Task: estimate the DFT-PBE result for Na2LiBr3 (Cmc21).
Answer: magnetic moment 0.00 μB per atom

Task: estimate the r²SCAN+rVV10 result for AcB2Cl (Immm).
Answer: magnetic moment 0.00 μB per atom

Task: estimate the DFT-HSE06 result for NaV2HSe2 (C2/m).
Answer: magnetic moment 0.00 μB per atom

Q: What does r²SCAN+U give for SrCaMnTiO6 (Pma2)?
A: The magnetic moment is 0.00 μB per atom.

Q: What does r²SCAN+rVV10 give for FeO2H (iron(III) oxyhydroxide) (P2/c)?
A: The magnetic moment is 0.00 μB per atom.

Task: estimate the DFT-r2SCAN result for MoO3 (molybdic anhydride) (P63).
Answer: magnetic moment 0.00 μB per atom

Q: What does DFT-PBE give for BaCrO4 (barium chromate(VI)) (I41/a)?
A: The magnetic moment is 0.00 μB per atom.

Task: estimate the r²SCAN+U result for K3Na2Co2F12 (Cm) (remark: the magnetic order is undecided).
Answer: magnetic moment 0.26 μB per atom

Task: estimate the DFT-PBEsol result for Li3Sc3Nb2C4 (R-3m).
Answer: magnetic moment 0.00 μB per atom

Task: estimate the r²SCAN+U result for Cs4Mn3V4O15 (R-3).
Answer: magnetic moment 0.00 μB per atom

Task: estimate the DFT-PBE result for LiNbRh2 (Fm-3m).
Answer: magnetic moment 0.00 μB per atom

Task: estimate the r²SCAN+rVV10 result for RbInTeSe (Imm2).
Answer: magnetic moment 0.00 μB per atom

Q: What does DFT-r2SCAN give for Li2Ga (Cmcm)?
A: The magnetic moment is 0.00 μB per atom.

Task: estimate the DFT-r2SCAN result for MgWPt6 (Fm-3m).
Answer: magnetic moment 0.00 μB per atom

Task: estimate the DFT-r2SCAN result for MgMnF6 (R-3) (remark: the magnetic order is undecided).
Answer: magnetic moment 0.38 μB per atom

Q: What does DFT-r2SCAN give for LuBiO3 (Pna21)?
A: The magnetic moment is 0.00 μB per atom.

Q: What does DFT-r2SCAN give for Rb5AgSe3 (Cmc21)?
A: The magnetic moment is 0.00 μB per atom.

Q: What does DFT-PBE give for Cs5AgSn4 (I-4m2)?
A: The magnetic moment is 0.00 μB per atom.

Task: estimate the DFT-PBE result for Rb2NaInSb2 (Ibam).
Answer: magnetic moment 0.00 μB per atom

Task: estimate the r²SCAN+rVV10 result for CuS2Cl6 (P-1).
Answer: magnetic moment 0.00 μB per atom

Task: estimate the r²SCAN+rVV10 result for LiSrVO4 (lithium strontium vanadate) (Cc).
Answer: magnetic moment 0.00 μB per atom

Q: What does r²SCAN+rVV10 give for Cs2CuAuSe6 (C2)?
A: The magnetic moment is 0.00 μB per atom.

Q: What does DFT-r2SCAN give for BaCo4Se4 (I4/m)?
A: The magnetic moment is 0.00 μB per atom.

Task: estimate the r²SCAN+U result for MnRhSbO6 (P42nm) (remark: the magnetic order is undecided).
Answer: magnetic moment 0.33 μB per atom

Q: What does DFT-r2SCAN give for Lu4O5I2 (R-3m)?
A: The magnetic moment is 0.00 μB per atom.

Task: estimate the DFT-r2SCAN result for LaPS (Pnma).
Answer: magnetic moment 0.00 μB per atom

Q: What does r²SCAN+U give for MnO (manganous oxide) (I4cm)?
A: The magnetic moment is 0.00 μB per atom.

Task: estimate the DFT-HSE06 result for Ba4NF5 (P2/m).
Answer: magnetic moment 0.00 μB per atom

Task: estimate the vdW-DF-cx result for MgO2H2 (I41/amd).
Answer: magnetic moment 0.00 μB per atom

Q: What does r²SCAN+U give for LiFe2O3 (Cc)?
A: The magnetic moment is 0.00 μB per atom.

Task: estimate the r²SCAN+U+rVV10 result for V2Br5Cl (Fdd2).
Answer: magnetic moment 0.00 μB per atom

Q: What does r²SCAN+rVV10 give for MgAlO(OH)3 (Pm)?
A: The magnetic moment is 0.00 μB per atom.